| Formula | Space group | Method | Remark | Formation energy referenced to the P4/mbm phases of Pt3Al and Pd3Al [meV atom⁻¹] |
|---|---|---|---|---|
| Pd11PtAl4 | Amm2 | WC | doubtful: it includes the strain energy of another functional's geometry | -3.014 |
| Al4Pt9Pd3 | No. 38 | WC | doubtful: it includes the strain energy of another functional's geometry | -6.710 |